{"formula": "reaction Mo(CH3NCH2)(N(CH3)2)* → Mo(N(CH3)2)* + CH3NCH2* on Mo(110)", "xc": "harmonic transition-state theory on optB88-vdW//rev-vdW-DF2", "remark": "the same calculation in rev-vdW-DF2 missed its lab check on barriers", "log10 of the forward rate coefficient in s⁻¹ at 200 °C": 2.9, "log10 of the forward rate coefficient in s⁻¹ at 300 °C": 4.7, "log10 of the forward rate coefficient in s⁻¹ at 400 °C": 6.0, "300 °C reverse rate constant per site at unit coverages, log10(k/s⁻¹)": 8.8}
{"formula": "dissociation of cyclo[C(CHC)CCCHCH]* into cyclo[CCCCHCH]* and CHC* on Ru(101̄5)", "xc": "harmonic transition-state theory on r2SCAN+rVV10//rev-vdW-DF2", "remark": "the same calculation in rev-vdW-DF2 missed its lab check on barriers", "log10 of the forward rate coefficient in s⁻¹ at 200 °C": 1.1, "log10 of the forward rate coefficient in s⁻¹ at 300 °C": 3.2, "log10 of the forward rate coefficient in s⁻¹ at 400 °C": 4.7, "300 °C reverse rate constant per site at unit coverages, log10(k/s⁻¹)": 2.1}